DFT results

* SiC (space group P6₃mc), P substituting for C at the 90° C-core basal Shockley partial, 4H polytype, Burgers vector 1/3⟨1-100⟩, line along ⟨11-20⟩, glide plane (0001), core structure: glide set, with the double-period reconstruction, one defect per 12.3 Å of line: r²SCAN (remark: not checked against measurements) charge transition level ε(+1/-1) at the dislocation core, relative to the bulk VBM 2.14 eV
* GaN (space group P6₃mc), Li substituting for Ga at a mixed (a+c) threading dislocation, Burgers vector 1/3⟨11-23⟩, line along [0001], glide plane (1-100), lowest core structure found, one defect per 10.4 Å of line: r²SCAN (remark: not checked against measurements) charge transition level ε(0/-2) at the dislocation core, relative to the bulk VBM 1.50 eV, charge transition level ε(0/-1) in the bulk, relative to the VBM 0.25 eV, charge transition level ε(-1/-2) in the bulk, relative to the VBM 0.73 eV
* CdTe (space group F4̄3m), V_Cd defect at the 30° Shockley partial with Te core, Burgers vector 1/6⟨112⟩, line along ⟨110⟩, glide plane (111), lowest core structure found, one defect per 18.5 Å of line: r²SCAN (remark: not checked against measurements) charge transition level ε(0/-1) in the bulk, relative to the VBM 0.14 eV, charge transition level ε(-1/-2) in the bulk, relative to the VBM 0.30 eV
* GaAs (space group F4̄3m), O on As's site at the Ga core of the perfect 60° dislocation, Burgers vector 1/2⟨110⟩, line along ⟨110⟩, glide plane (111), core structure: glide set, with a 5/7 ring and a single period, one defect per 16.0 Å of line: r²SCAN (remark: not checked against measurements) charge transition level ε(+1/-1) in the bulk, relative to the VBM 0.72 eV
* InP (space group F4̄3m), Ge_In at the P core of the 90° Shockley partial dislocation, Burgers vector 1/6⟨112⟩, line along ⟨110⟩, glide plane (111), core structure: glide set, with the double-period reconstruction, one defect per 16.7 Å of line: r²SCAN (remark: not checked against measurements; includes the potential of a charged line, which depends on the cell) charge transition level ε(+1/-1) at the dislocation core, relative to the bulk VBM 0.82 eV
* Si (space group Fd3̄m), Zr interstitial at the perfect 60° dislocation, Burgers vector 1/2⟨110⟩, line along ⟨110⟩, glide plane (111), core structure: glide set, with a 5/7 ring and its core atoms paired along the line, one defect per 15.4 Å of line: r²SCAN (remark: not checked against measurements) charge transition level ε(+1/0) in the bulk, relative to the VBM 0.64 eV, charge transition level ε(0/-1) in the bulk, relative to the VBM 0.70 eV